Compound; Method; Remark; Result
Si0.90625Sn0.09375/Si0.375Ge0.625 on Si(001); HSE06 + SOC; the electron barrier from the first layer into the second missed its lab check; barrier height for holes going from Si0.90625Sn0.09375 to Si0.375Ge0.625 -0.327 eV
InGaN (In content 18.75%)–In0.25Al0.5Ga0.25N heterointerface (substrate: In0.1875Ga0.8125N(0001)); HSE06 + SOC; this method failed a lab check: barrier for holes; barrier height for holes going from In0.1875Ga0.8125N to In0.25Al0.5Ga0.25N 0.257 eV
AlGaN (Al content 37.5%)–In0.3125Al0.4375Ga0.25N heterointerface (substrate: In0.0625Ga0.9375N(0001)); HSE06 + SOC; this method failed a lab check: barrier for holes; barrier height for holes going from Al0.375Ga0.625N to In0.3125Al0.4375Ga0.25N -0.140 eV
In0.125Al0.125Ga0.75N/GaN on GaN(0001); HSE06 + SOC; this method failed a lab check: barrier for holes; barrier height for holes going from In0.125Al0.125Ga0.75N to GaN 0.026 eV
In0.3125Al0.6875N/Al0.25Ga0.75N on ZnO(0001); HSE06 + SOC; this method failed a lab check: barrier for holes; barrier height for holes going from In0.3125Al0.6875N to Al0.25Ga0.75N -0.125 eV
InGaN (In content 12.5%)–InAlN (In content 18.75%) heterointerface (substrate: GaN(10−10)); HSE06 + SOC; this method failed a lab check: barrier for holes; barrier height for holes going from In0.125Ga0.875N to In0.1875Al0.8125N 0.495 eV
In0.125Al0.1875Ga0.6875N–GaN heterointerface (substrate: GaN(0001)); HSE06 + SOC; this method failed a lab check: barrier for holes; barrier height for holes going from In0.125Al0.1875Ga0.6875N to GaN 0.006 eV
InAsSb (Sb content 31.25%)–InAlSb (In content 6.25%) heterointerface (substrate: GaSb(001)); HSE06 + SOC; -; "barrier height for holes going from InAs0.6875Sb0.3125 to In0.0625Al0.9375Sb 0.085 eV; theoretical bandgap of InAs0.6875Sb0.3125 0.097 eV"
AlGaN (Al content 56.25%)–InAlN (In content 18.75%) heterointerface (substrate: GaN(10−10)); HSE06 + SOC; this method failed a lab check: barrier for holes; barrier height for holes going from Al0.5625Ga0.4375N to In0.1875Al0.8125N 0.045 eV
InGaN (In content 18.75%)–InAlN (In content 25%) heterointerface (substrate: GaN(10−10)); HSE06 + SOC; this method failed a lab check: barrier for holes; barrier height for holes going from In0.1875Ga0.8125N to In0.25Al0.75N 0.498 eV
InGaN (In content 18.75%)–In0.1875Al0.375Ga0.4375N heterointerface (substrate: GaN(0001)); HSE06 + SOC; this method failed a lab check: barrier for holes; barrier height for holes going from In0.1875Ga0.8125N to In0.1875Al0.375Ga0.4375N 0.237 eV